InZrTe [#129], partner: SrTiO3(001) | r2SCAN+rVV10 with HSE06's edges | Schottky barrier E$_{C}$ − E$_{F}$ at the junction with SrTiO$_{3}$(001) (r2SCAN+rVV10, HSE06-corrected band edges): 1.86 eV | Φ$_{Bp}$ at the SrTiO$_{3}$(001) interface (r2SCAN+rVV10, HSE06 band edges): 1.49 eV